First-principles data

OH-terminated amorphous SiO2 (4.1 OH nm⁻²), C atom (in C5H13O2Si; bonded to 3 H and C) of the adsorbed product of the step O-H* + Si(nPr)(OMe)3 → O-Si(nPr)(OMe)2* + MeOH, areal coverage of 0.69 per square nanometer by r2SCAN on r2SCAN+rVV10 geometries (remark: one small patch, and a learned potential made the glass; the surface is metastable, as it has a lower form; the product may have lower forms) → atoms-in-molecules (AIM) charge on C in the ground state 0.01 e, C Bader charge (core-hole state, incl. hole charge) -1.09 e, Bader electrons gained by the adsorbate upon core-hole creation (overestimates the charge transfer) 0.05
Ru(0001) surface with a 1/4 ML p(2×2) oxygen adlayer in hcp hollow sites, C atom (in C9H15Pt; bonded to H, 2 C and Pt; one of 4 alike) of the adsorbed product of the step Pt(MeCp)Me3 → C9H15Pt* + H* (Pt(MeCp)Me3 dissociates at a C-H bond of the ring's methyl), areal coverage of 0.99 per square nanometer by r2SCAN on r2SCAN+rVV10 geometries (remark: the product may have lower forms) → atoms-in-molecules (AIM) charge on C in the ground state -0.09 e, C Bader charge (core-hole state, incl. hole charge) -1.24 e, Bader electrons gained by the adsorbate upon core-hole creation (overestimates the charge transfer) 0.58, difference between the highest and lowest initial-state C 1s shifts of like atoms 0.29 eV
bare Mo(110) surface, C atom (in C2H5N; bonded to 2 H and N, and to 3 Mo of the surface) of the adsorbed product of the step NMe2* → MeN=CH2* + H* (earlier: NMe2 is adsorbed alone), areal coverage of 0.89 per square nanometer by r2SCAN on r2SCAN+rVV10 geometries (remark: the product may have lower forms) → atoms-in-molecules (AIM) charge on C in the ground state -0.10 e, C Bader charge (core-hole state, incl. hole charge) -0.88 e, Bader electrons gained by the adsorbate upon core-hole creation (overestimates the charge transfer) 0.69
(-111)-oriented monoclinic HfO2 after surface hydroxylation (2.3 × 10¹⁴ terminal and 2.3 × 10¹⁴ bridging OH groups/cm²), C atom (bonded to O and 2 C) of intact adsorbed hexafluoroacetylacetone (enol), areal coverage of 0.76 per square nanometer by r2SCAN on r2SCAN+rVV10 geometries (remark: at best metastable, as a reacted form is lower; a bond of the surface opens) → atoms-in-molecules (AIM) charge on C in the ground state 0.61 e, C Bader charge (core-hole state, incl. hole charge) -0.42 e, Bader electrons gained by the adsorbate upon core-hole creation (overestimates the charge transfer) 0.21
alpha-Al2O3 (space group R-3c), C on Al's site next to N on O's site, charge -2, atom: C with 1 N at 1.22 Å, part of the defect by DFT-r2SCAN → QTAIM atomic charge of C in the ground state 0.99 e